| Compound | Space group | Case | Method | E<sub>f</sub> [eV] |
|---|---|---|---|---|
| rhombohedral LuScB<sub>2</sub>O<sub>6</sub> | R-3, No. 148 | neutral Vac<sub>Lu</sub> defect, 40-atom cell, from the pure elements | PBEsol | 14.5 |